crystal & space group & system & functional & remark & work function [eV] \\
\hline
Cd5ZnO6 & C2/m, #12 & (010) facet, 4.9 Å film & HSE & doubtful & 5.08 \\
HfNb2Se6 & - & isolated sheet & HSE & - & 5.36 \\
Mg2Pd3Sb & P-3m1, #164 & (10-10) facet, 11.7 Å film & LDA & - & 4.32 \\
RhPtGe2 & Pmn21, #31 & (010) facet, 16.6 Å film & HSE & - & 4.72 \\